Task: estimate the HSE06@PBE result for a two-dimensional structure of Bi1 S3 Sb1 (space group R3m, no. 160) (layer count 3) (remark: doubtful).
Answer: IP 5.98 eV

Task: estimate the DFT-PBE result for the (11-20) surface of Al2CS (space group P3m1) (3.5 Å film).
Answer: IP 5.26 eV

Task: estimate the vdW-DF-C09 result for the (100) surface of TiBrCl (space group P4/nmm) (11.0 Å film).
Answer: IP 4.05 eV

Q: What does RPBE give for the (100) surface of LaCuOS (space group P4/nmm) (4.0 Å film)?
A: The IP is 4.13 eV.

Q: What does PBE+D3 give for the Al2 As5 In3 (100) surface (space group Imm2, no. 44) (slab thickness = 4.2 Å)?
A: The IP is 5.25 eV.

Q: What does DFT-PBE give for the F2 H1 Na3 (001) surface (space group C2/m, no. 12) (slab thickness = 12.7 Å)?
A: The IP is 4.65 eV.

Task: estimate the DFT (r2SCAN) result for the Hf1 O4 Sn1 (100) surface (space group Cmmm, no. 65) (slab thickness = 10.2 Å).
Answer: IP 7.55 eV

Task: estimate the PBE+D3(BJ) result for a sheet of Hf3ZrSe8 (space group P-3m1) (2 layers).
Answer: IP 5.46 eV